Calculations on InGaSe2 (Pm) with r²SCAN+rVV10 yield a calculated bandgap of 0.98 eV.
With r2SCAN, we obtain for iron(II) aluminate (I4_1/amd) a ΔE_f of -2.72 eV atom⁻¹. Experiment gives FeAl2O4 (Fd-3m) a formation enthalpy of -470 kcal/mol (298 K).
Calculations on Ta4VC5 (I4/mmm) with r2SCAN yield a net magnetization of 0.00 Bohr magnetons per atom.
With r2SCAN, we obtain for TaNiB (Cmcm) a rigidity modulus of 164.6 GPa and a modulus of elasticity in tension of 411 GPa.
With r2SCAN, we obtain for SrRu2P2 (I4/mmm) a crystallographic density D_x of 6.34 g/cm³, an E_hull (compound itself excluded from the hull) of -222 meV atom⁻¹, a cohesive energy of 5.28 eV atom⁻¹ and a total DOS at the Fermi energy of 0.31 per eV per atom.
Calculations on Fe5Rh2Ga (I-4m2) with r2SCAN yield a volume per atom of 12.7 A^3/atom.
Calculations on Li2SrEuF6 (Fm-3m) with r2SCAN yield a crystallographic density D_x of 5.48 g/cm³, an E_hull (compound itself excluded from the hull) of 40 meV atom⁻¹ and a cohesive energy of 4.97 eV atom⁻¹.
With r²SCAN+rVV10, we obtain for LiCuNbBr7 (C2) a volume per atom of 27.0 A^3/atom.
Calculations on Cm3NiPd2 (Pnma) with r2SCAN yield a volume per atom of 22.2 A^3/atom.
With r2SCAN, we obtain for BaLaCu2O5 (P4/mmm) a ΔE_f of -2.04 eV atom⁻¹.
With r2SCAN, we obtain for Cs2VP2 (Ibam) (remark: the magnetic order is undecided) a site magnetic moment (max.) of 1.10 μB, a net magnetization of 0.07 T, a magnitude of the spin polarization at the Fermi level of 100 % and an E(lowest non-FM order) − E(FM) of 0.0 meV per magnetic atom.
Calculations on Na6Ge2O7 (C2/c) with r2SCAN yield a volume per atom of 13.6 A^3/atom.
Calculations on Mg2ScNbO6 (R3) with r²SCANh yield a ΔE_f of -3.22 eV atom⁻¹.
Calculations on L12 Ni3Sn (Pm-3m) with PBE yield a crystallographic density D_x of 9.40 g/cm³, an E_hull (compound itself excluded from the hull) of -18 meV atom⁻¹, a cohesive energy of 4.54 eV atom⁻¹ and a total DOS at the Fermi energy of 0.53 per eV per atom.
With r2SCAN, we obtain for MnFeCoSi (F-43m) a crystallographic density D_x of 7.63 g/cm³, an E_hull (compound itself excluded from the hull) of 71 meV atom⁻¹, a cohesive energy of 4.63 eV atom⁻¹ and a total DOS at the Fermi energy of 0.30 per eV per atom.
Calculations on Rb3AcBr6 (P2_1/c) with r²SCAN+rVV10 yield a crystallographic density D_x of 3.92 g/cm³, an E_hull (compound itself excluded from the hull) of 60 meV atom⁻¹ and a cohesive energy of 3.64 eV atom⁻¹.